First-principles data

InGaZnO4 quenched into the amorphous state at 270 K ps⁻¹, O atom (bonded to 1 In and 2 Ga; 3.24 Å from the defect) at interstitial H (charge +1; as a hydroxyl; nearest metals Ga at 2.4 Å, Zn at 2.6 Å, Ga at 2.6 Å, In at 2.7 Å and In at 2.7 Å); LAK on r2SCAN geometries (remark: such values missed their lab check; a learned potential made the glass); ¹⁷O C_Q 4.45 MHz